Computed values

At the optB88-vdW//r²SCAN+rVV10 level, the reaction Mo(cht)(CO)3 → Mo(cht)(CO)2* + CO (Mo(cht)(CO)3 = tricarbonyl(cycloheptatriene)molybdenum) at a full inhibitor layer of acetic acid (bound by AcOH + OH* → C2H3O2* + H2O; 3.4 per nm²), less one molecule per cell, on amorphous SiO2 with 4.1 OH per nm² (1.45 nm² cell) (remark: not checked against measurements; one patch of a glass that a learned potential made; the slab has a lower form) shows a reaction energy (from the separated reactants to the separated products) of 0.94 eV. At the r²SCAN+rVV10 level, the reaction H2 → H* + H* on W(110), with half a layer of O in threefold hollows (2×1) (1.13 nm² cell) (remark: not checked against measurements) shows a reaction energy (from the separated reactants to the adsorbed products) of -1.09 eV.